AlO5Sr2Y (space group Ima2, #46)
functional: r2SCAN
net magnetic moment μ: 0.0 Bohr magnetons per atom

AsInSe3 (space group Fdd2, #43)
functional: r2SCAN+rVV10
net magnetic moment μ: 0.0 Bohr magnetons per atom